Computed values

Calculations on a N–Li defect pair (N(O)–Liᵢ) in m-HfO₂ (lowest-energy configuration for each charge state) with HSE06 (remark: the pair may not be bound; not checked against measurements) yield a charge-state +3 relaxation volume, Fermi level pinned to the valence band edge of 6.2 Å^3 and a relaxation volume for q = +3, EF at the CBM of 6.4 Å^3.
With HSE06, we obtain for a Cu-for-Si substitution in β-SiC (lowest-energy configuration for each charge state) (remark: the spin is unsure; not checked against measurements) a charge-state -1 relaxation volume, Fermi level pinned to the valence band edge of 3.9 Å^3, a relaxation volume for q = -1, EF at the CBM of 4.3 Å^3, a slope of defect formation energy vs. (001) biaxial tensile strain, charge state -1, Fermi level at VBM of -74 meV/%, a minimum ∂E_form/∂ε over orientations, uniaxial tension along [110] with lateral relaxation, charge state -1, Fermi level at Ev of -63 meV/% and a max. dE_f/dε over orientations (uniaxial stress ∥ [110], tensile ε > 0, q = -1, EF = E_VBM) of -15 meV/%.
Calculations on an O–vacancy defect pair (O(N)–V(N)) in β-Si₃N₄ (lowest-energy configuration for each charge state) with DD-r2SCAN (remark: not checked against measurements) yield a charge-state -1 relaxation volume, Fermi level pinned to the valence band edge of 0.3 Å^3 and a relaxation volume for q = -1, EF at the CBM of -2.0 Å^3.
With r2SCAN, we obtain for Br trapped at a vacancy in W [Im-3m] (Br next to 14 W) (remark: rough, from a coarse k-mesh) an Ω_rel of 1.3 Å^3.
Calculations on a Tc-for-Ga substitution in monoclinic ZnGaInO₄ [#10] (ordered cation distribution, stable (not metastable) configuration for each charge state) with HSE06 (remark: not checked against measurements) yield a charge-state +1 relaxation volume, Fermi level pinned to the valence band edge of 7.4 Å^3 and a relaxation volume for q = +1, EF at the CBM of 11.1 Å^3.
With HSE06, we obtain for interstitial K in β-Ga2O3 [C2/m] (in the lowest form on its migration path) (remark: a rival form or path lies close; not checked against measurements) a charge-state +1 relaxation volume, Fermi level pinned to the valence band edge of 21.9 Å^3 and a relaxation volume for q = +1, EF at the CBM of 29.3 Å^3.
With DD-r2SCAN, we obtain for Nb in an interstitial position in diamond cubic Si (lowest-energy configuration for each charge state) a relaxation volume of the defect with charge 0 of 7.6 Å^3, a strain derivative of the formation energy in charge state 0 under tensile biaxial strain in the (001) plane of -59 meV/%, a lowest slope of formation energy vs. tensile strain among defect orientations, uniaxial stress along [110], charge 0 of -33 meV/% and a dE_f/dε for uniaxial stress ∥ [110] (ε > 0 in tension, q = 0, max. over orientations) of -23 meV/%.
Calculations on a gallium–phosphorus divacancy (V(Ga)–V(P)) in zinc blende GaP [#216] (lowest-energy configuration for each charge state) with HSE06 (remark: not checked against measurements) yield a charge-state +1 relaxation volume, Fermi level pinned to the valence band edge of 5.0 Å^3, a relaxation volume for q = +1, EF at the CBM of 1.8 Å^3, a lowest (most negative or least positive) strain derivative of the formation energy among defect orientations, (001) biaxial tension, charge state +1, Fermi level at the valence band maximum of -66 meV/%, a maximum dE_f/dε over defect orientations for biaxial tensile strain in the (001) plane, q = +1, EF at the VBM of -14 meV/%, a minimum ∂E_form/∂ε over orientations, uniaxial tension along [110] with lateral relaxation, charge state +1, Fermi level at Ev of -56 meV/% and a max. dE_f/dε over orientations (uniaxial stress ∥ [110], tensile ε > 0, q = +1, EF = E_VBM) of -1 meV/%.
With HSE06, we obtain for Mn in an interstitial position in wurtzite AlN [#186] (at the lowest point of the migration energy curve) (remark: not checked against measurements) a charge-state +2 relaxation volume, Fermi level pinned to the valence band edge of 13.7 Å^3 and a relaxation volume for q = +2, EF at the CBM of 27.7 Å^3.
With DD-r2SCAN, we obtain for a vacancy–H defect pair (V(Zr)–Hᵢ) in tetragonal ZrSiO₄ [#141] (lowest-energy configuration for each charge state) (remark: not checked against measurements) a charge-state -3 relaxation volume, Fermi level pinned to the valence band edge of 8.7 Å^3, a relaxation volume for q = -3, EF at the CBM of -4.2 Å^3, a slope of defect formation energy vs. (001) biaxial tensile strain, charge state -3, Fermi level at VBM of -77 meV/%, a minimum ∂E_form/∂ε over orientations, uniaxial tension along [100] with lateral relaxation, charge state -3, Fermi level at Ev of -44 meV/% and a max. dE_f/dε over orientations (uniaxial stress ∥ [100], tensile ε > 0, q = -3, EF = E_VBM) of -29 meV/%.
Calculations on Br trapped at a vacancy in Mo [Im-3m] (Br next to 14 Mo) with r2SCAN (remark: rough, from a coarse k-mesh) yield an Ω_rel of 1.0 Å^3.
Calculations on F in an interstitial position in hexagonal TaSi₂ [#180] (other low-energy F position, 2 Si + 1 Ta coordination, distance to nearest ideal Si site 1.16 Å) with r2SCAN (remark: rough, from a coarse k-mesh) yield an Ω_rel of 11.9 Å^3.
With r2SCAN, we obtain for C in an interstitial position in orthorhombic TiSi₂ [#70] (a < b < c) a relaxation volume V_rel calculated with a supercell of 192 lattice sites of 3.7 Å^3, a d_min(defect–Si) of 1.92 angstrom and a Bader net charge of the carbon atom forming the defect of -2.70 e.
Calculations on B on C's site next to a vacancy of C in rock-salt TiC [Fm-3m] (in the lowest form on its migration path) with RPBE (remark: a rival form or path lies close; not checked against measurements) yield an Ω_rel of 3.2 Å^3.
With DD-r2SCAN, we obtain for a Sb-for-Ga substitution in α-GaN (lowest-energy configuration for each charge state) (remark: not checked against measurements) a relaxation volume of the defect with charge 0 of 11.3 Å^3, a strain derivative of the formation energy in charge state 0 under tensile biaxial strain in the (001) plane of -131 meV/% and a strain coefficient of the formation energy for uniaxial stress along [100], tension positive, charge state q = 0 of -44 meV/%.
With r2SCAN, we obtain for a vacancy of Al in zinc-blende AlAs [F-43m] (in its lowest form at each charge) (remark: the spin is unsure; not checked against measurements) a relaxation volume of the defect with charge 0 of -5.0 Å^3, a strain derivative of the formation energy in charge state 0 under tensile biaxial strain in the (001) plane of 25 meV/% and a strain coefficient of the formation energy for uniaxial stress along [110], tension positive, charge state q = 0 of 12 meV/%.